Computed values

Q: What does r²SCAN with semicore states give for a Zn atom (bonded to 4 O at 2.02 to 2.11 Å) in amorphous InGaZnO_x (In/Ga/Zn molar ratio 1/1/4) (defect-free, melt-quenched sample 4) (remark: such values missed their lab check; a learned potential made the glass)?
A: The zinc-67 quadrupolar coupling C_Q is 26.2 MHz.

Q: What does LAK on r²SCAN geometries give for a Zn atom (bonded to 4 O; 3.82 Å from the defect) at interstitial H (charge -1; as a hydroxyl; nearest metals Zn at 2.5 Å, Zn at 2.6 Å, Zn at 2.7 Å, Zn at 3.0 Å and Zn at 3.0 Å) in amorphous GaZnO_x (Ga/Zn = 1/5) (remark: such values missed their lab check; a learned potential made the glass; it may ionize in a larger cell; metals trap two of the electrons, and in HSE06 such forms are almost never as stable as charge +1)?
A: The zinc-67 quadrupolar coupling C_Q is 30.0 MHz.

Q: What does LAK on r²SCAN geometries give for a Zn atom (bonded to 4 O; 3.81 Å from the defect) at an O vacancy holding two H (charge +2; as one H on metal and a hydroxyl; the missing O was bonded to 4 In; nearest metals In at 2.3 Å, In at 2.3 Å, In at 2.3 Å, In at 2.6 Å and Ga at 3.6 Å) in amorphous InGaZnO4 of low density (5.53 g/cm³) (remark: such values missed their lab check; a learned potential made the glass)?
A: The zinc-67 quadrupolar coupling C_Q is 27.0 MHz.

Q: What does HSE06 on r²SCAN geometries give for a Zn atom (bonded to 4 O; 3.27 Å from the defect) at an O vacancy holding one H (charge +1; as H on metal; the missing O was bonded to 4 Zn; nearest metals Zn at 1.8 Å, Zn at 2.0 Å, Zn at 2.5 Å, Zn at 3.0 Å and Ga at 3.0 Å) in amorphous Ga-Zn oxide (Ga:Zn = 1:2) (remark: such values missed their lab check; a learned potential made the glass)?
A: The zinc-67 quadrupolar coupling C_Q is 28.5 MHz.

Q: What does DFT (r2SCAN) give for a Zn atom (bonded to 4 O; to 5 O without the defect; 2.57 Å from the defect) at an O vacancy (charge 0; the missing O was bonded to 2 In and 3 Zn; nearest metals Zn at 1.7 Å, In at 2.0 Å, Zn at 2.2 Å, Zn at 2.6 Å and In at 2.6 Å) in amorphous InZnO_x (In/Zn = 1/1) (remark: such values missed their lab check; a learned potential made the glass; the sign means little, as η is near 1)?
A: The zinc-67 quadrupolar coupling C_Q is 27.8 MHz and the asymmetry parameter η of the electric field gradient tensor is 0.91.

Q: What does DFT (r2SCAN) give for a Zn atom (bonded to 4 O; 3.72 Å from the defect) at an O vacancy (charge +2; the missing O was bonded to 3 In; nearest metals In at 2.2 Å, In at 2.9 Å, In at 3.0 Å, Zn at 3.1 Å and Ga at 3.6 Å) in amorphous In-Ga-Zn oxide (In:Ga:Zn = 2:1:2) (remark: such values missed their lab check; a learned potential made the glass)?
A: The zinc-67 quadrupolar coupling C_Q is -30.8 MHz and the asymmetry parameter η of the electric field gradient tensor is 0.71.

Task: estimate the HSE06 on r²SCAN geometries result for a Zn atom (bonded to 5 O; 3.13 Å from the defect) at interstitial H (charge -1; as a hydroxyl; nearest metals Ga at 2.3 Å, In at 2.7 Å, In at 2.7 Å, Zn at 3.1 Å and In at 3.2 Å) in amorphous InGaZnO_x (In/Ga/Zn molar ratio 3/1/2) (remark: such values missed their lab check; a learned potential made the glass; metals trap two of the electrons, and in HSE06 such forms are almost never as stable as charge +1; includes a lasting rearrangement of the glass).
Answer: zinc-67 quadrupolar coupling C_Q 13.3 MHz

Task: estimate the DFT (r2SCAN) result for a Zn atom (neighbours O at 1.93, 2.00 and 2.01 Å; H at 1.69 and 2.09 Å; nearest metal Ga at 3.11 Å; 1.69 Å from the defect) at an O vacancy holding two H (charge 0; as two H on metals; the missing O was bonded to 2 Ga and 1 Zn; nearest metals Ga at 1.8 Å, Zn at 1.9 Å, Ga at 2.2 Å, Zn at 3.2 Å and Ga at 3.2 Å) in amorphous GaZnO_x (Ga/Zn = 1/1) (remark: such values missed their lab check; a learned potential made the glass).
Answer: zinc-67 quadrupolar coupling C_Q -11.1 MHz and asymmetry parameter η of the electric field gradient tensor 0.22

Task: estimate the LAK on r²SCAN geometries result for a Zn atom (bonded to 4 O; 3.99 Å from the defect) at interstitial H (charge +1; as a hydroxyl; nearest metals Ga at 2.5 Å, Zn at 2.5 Å, In at 3.0 Å, Ga at 3.4 Å and In at 3.4 Å) in amorphous InGaZnO_x (In/Ga/Zn molar ratio 1/4/1) (remark: such values missed their lab check; a learned potential made the glass; the sign means little, as η is near 1).
Answer: zinc-67 quadrupolar coupling C_Q 33.6 MHz

Q: What does LAK on r²SCAN geometries give for a Zn atom (neighbours O at 1.92, 1.92, 2.08 and 2.09 Å; nearest metal In at 3.21 Å; 2.5 Å from the defect) at interstitial H (charge +1; as a hydroxyl; nearest metals Zn at 2.5 Å, Zn at 2.5 Å, Zn at 2.5 Å, Ga at 3.2 Å and Ga at 3.2 Å) in amorphous InGaZnO_x (In/Ga/Zn molar ratio 1/2/1) (remark: such values missed their lab check; a learned potential made the glass)?
A: The zinc-67 quadrupolar coupling C_Q is -28.5 MHz and the asymmetry parameter η of the electric field gradient tensor is 0.27.

Task: estimate the HSE06 on r²SCAN geometries result for a Zn atom (bonded to 4 O at 1.91 to 2.01 Å) (the lower in coupling of 2 such) in amorphous InZnO_x (In/Zn = 1/5) (defect-free, melt-quenched sample 2) (remark: such values missed their lab check; a learned potential made the glass).
Answer: zinc-67 quadrupolar coupling C_Q -20.8 MHz

Task: estimate the DFT (r2SCAN) result for a Zn atom (bonded to 4 O and 1 H; to 5 O without the defect; 1.96 Å from the defect) at an O vacancy holding one H (charge +1; as H on metal; the missing O was bonded to 1 In, 1 Ga and 2 Zn; nearest metals Ga at 1.8 Å, Zn at 2.0 Å, In at 2.1 Å, Zn at 2.7 Å and Zn at 3.0 Å) in amorphous In-Ga-Zn oxide (In:Ga:Zn = 5:1:6) (remark: such values missed their lab check; a learned potential made the glass).
Answer: zinc-67 quadrupolar coupling C_Q -12.5 MHz and asymmetry parameter η of the electric field gradient tensor 0.68

Q: What does HSE06 on r²SCAN geometries give for a Zn atom (bonded to 5 O; 3.74 Å from the defect) at an O vacancy holding two H (charge +2; as one H on metal and a hydroxyl; the missing O was bonded to 1 In, 1 Ga and 2 Zn; nearest metals Ga at 1.9 Å, Zn at 2.0 Å, Zn at 2.2 Å, In at 3.1 Å and Ga at 3.5 Å) in amorphous InGaZnO_x (In/Ga/Zn molar ratio 1/3/6) (remark: such values missed their lab check; a learned potential made the glass)?
A: The zinc-67 quadrupolar coupling C_Q is 19.2 MHz.

Task: estimate the HSE06 on r²SCAN geometries result for a Zn atom (bonded to 4 O; 3.07 Å from the defect) at interstitial H (charge -1; as a hydroxyl; nearest metals Zn at 2.5 Å, Ga at 2.8 Å, In at 2.8 Å, In at 3.0 Å and In at 3.0 Å) in amorphous InGaZnO_x (In/Ga/Zn molar ratio 2/1/1) (remark: such values missed their lab check; a learned potential made the glass; it may ionize in a larger cell; metals trap two of the electrons, and in HSE06 such forms are almost never as stable as charge +1).
Answer: zinc-67 quadrupolar coupling C_Q 25.8 MHz

Task: estimate the HSE06 on r²SCAN geometries result for a Zn atom (bonded to 4 O; 3.35 Å from the defect) at an O vacancy (charge +2; the missing O was bonded to 2 Ga and 1 Zn; nearest metals Ga at 1.7 Å, Zn at 1.9 Å, Ga at 1.9 Å, Zn at 3.3 Å and In at 3.3 Å) in amorphous In-Ga-Zn oxide (In:Ga:Zn = 1:1:2) (remark: such values missed their lab check; a learned potential made the glass; the structure isn't a minimum in HSE06; includes a lasting rearrangement of the glass).
Answer: zinc-67 quadrupolar coupling C_Q 29.9 MHz

Q: What does HSE06 on r²SCAN geometries give for a Zn atom (bonded to 4 O; 2.65 Å from the defect) at interstitial H (charge -1; as H on metal; nearest metals Zn at 1.7 Å, Zn at 1.7 Å, Zn at 2.6 Å, Zn at 2.6 Å and Zn at 2.7 Å) in amorphous In-Zn oxide (In:Zn = 1:3) (remark: such values missed their lab check; a learned potential made the glass; usually not the lowest form at this charge)?
A: The zinc-67 quadrupolar coupling C_Q is 28.2 MHz.

Task: estimate the HSE06 on r²SCAN geometries result for a Zn atom (bonded to 4 O; 3.74 Å from the defect) at an O vacancy (charge +2; the missing O was bonded to 2 In and 1 Zn; nearest metals Zn at 2.0 Å, In at 2.4 Å, In at 2.5 Å, In at 3.4 Å and In at 3.5 Å) in amorphous In-Ga-Zn oxide (In:Ga:Zn = 5:1:3) (remark: such values missed their lab check; a learned potential made the glass; the sign means little, as η is near 1).
Answer: zinc-67 quadrupolar coupling C_Q 20.8 MHz

Q: What does HSE06 on r²SCAN geometries give for a Zn atom (bonded to 4 O at 1.92 to 2.01 Å) in amorphous InGaZnO_x (In/Ga/Zn molar ratio 3/1/1) (defect-free, melt-quenched sample 3) (remark: such values missed their lab check; a learned potential made the glass; the sign means little, as η is near 1)?
A: The zinc-67 quadrupolar coupling C_Q is -15.1 MHz.